Crystal & Case & Functional & Remark & Thermochemical threshold energy at 0 K [eV] \\
\hline
electron-impact ion-pair formation of Lu⁺ and O⁻ from gas-phase LuO & - & CCSD(T)//ωB97X-D3(BJ) & not checked against measurements & 10.51 \\
the gas-phase ion-pair formation e⁻ + HfH2Cl → HfHCl⁺ + H⁻ + e⁻ & - & PBE0-D3(BJ)//ωB97X-D3(BJ) & not checked against measurements & 9.65 \\
gas-phase dissociative ionization e⁻ + MoCl4(OEt) → MoCl3(OEt) + Cl⁺ + 2 e⁻ & - & r2SCAN-D4//ωB97X-D3(BJ) & not checked against measurements & 15.65 \\
ionizing electron–Co(SiH$_{3}$)(CO) collision producing Co(SiH$_{3}$) + CO⁺ + 2e in the gas phase & - & CCSD(T)//ωB97X-D3(BJ) & not checked against measurements & 15.41 \\
reaction TeO(OH)(g) + e⁻ → Te(OH)⁻(g) + O(g) & - & CCSD(T)//ωB97X-D3(BJ) & not checked against measurements & 2.04 \\
gas-phase DI channel e⁻ + ReOF → 2e⁻ + ReO⁺ + F & - & r2SCAN-D4//ωB97X-D3(BJ) & not checked against measurements; a ground state's spin is unsure & 14.43 \\
the gas-phase dissociative electron attachment e⁻ + SnCl(NH2)3 → Sn(NH2)3⁻ + Cl & - & B2GP-PLYP-D3(BJ)//ωB97X-D3(BJ) & not checked against measurements & 1.87 \\
gas-phase dissociative electron attachment e⁻ + c-C4H2F6 → C4HF6 (SMILES FC1(F)[CH]C(F)(F)C1(F)F) + H⁻ & parent molecule: 1,1,2,2,3,3-hexafluorocyclobutane & r2SCAN-D4//ωB97X-D3(BJ) & not checked against measurements & 3.50 \\
reaction SnCl$_{2}$(OH)$_{2}$(g) + e⁻ → SnCl$_{2}$(OH)⁺(g) + OH⁻(g) + e⁻ & - & B2GP-PLYP-D3(BJ)//ωB97X-D3(BJ) & not checked against measurements & 10.36 \\
reaction Al(NCO)$_{2}$(g) + e⁻ → Al(NCO)⁺(g) + NCO⁻(g) + e⁻ & - & CCSD(T)//ωB97X-D3(BJ) & not checked against measurements & 8.76 \\
gas-phase dissociative electron attachment e⁻ + NEtMe2 → CH2NMe2 + CH3⁻ & parent molecule: ethyldimethylamine & CCSD(T)//ωB97X-D3(BJ) & not checked against measurements & 3.37 \\
gas-phase dissociative ionization e⁻ + ZrF4(PMe3) → ZrF3(PMe3)⁺ + F + 2 e⁻ & - & r2SCAN-D4//ωB97X-D3(BJ) & not checked against measurements & 12.11 \\
gas-phase dissociative electron attachment e⁻ + FeMe → Fe + CH3⁻ & - & CCSD(T)//ωB97X-D3(BJ) & not checked against measurements; spin-contaminated & 1.64 \\
the gas-phase dissociative electron attachment e⁻ + SnMe3(SiCl3) → SnMe2(SiCl3)⁻ + CH3 & - & B2GP-PLYP-D3(BJ)//ωB97X-D3(BJ) & not checked against measurements & 0.25 \\
F⁺ fragment ion production via e⁻ + TeOF$_{2}$ → TeOF + F⁺ + 2e⁻ in the gas phase & - & PBE0-D3(BJ)//ωB97X-D3(BJ) & not checked against measurements & 21.39 \\
gas-phase dissociative ionization e⁻ + BMe(OH2) → B(OH2)⁺ + CH3 + 2 e⁻ & - & ωB97M-V//ωB97X-D3(BJ) & not checked against measurements & 10.10 \\